- trigonal Cl6 Cs5 Rb1 (space group P-3m1), neutral vacancy on the Cl sublattice (site 1 of 3), calculated in a cell of 36 atoms: DFT-HSE06 theoretical largest energy gap near the Fermi level 4.988 eV, theoretical ε(lowest unoccupied) − ε(highest occupied) 0.485 eV, maximum atom-resolved spin moment 0.018 μB
- Bi1 Sb3 Se6, 2D sheet: DFT-r2SCAN IP 5.64 eV